Computed values

Within r2SCAN+rVV10, tetragonal (P42/nmc) HfO2 (clamped to the polar phase's (011) plane at -1% biaxial strain, in its own lowest orientation) (remark: the tetragonal cell is distorted, and is tetragonal only on average) is found to have a mean Born effective charge of Hf of 5.19 e and a mean Born effective charge of O of -2.59 e.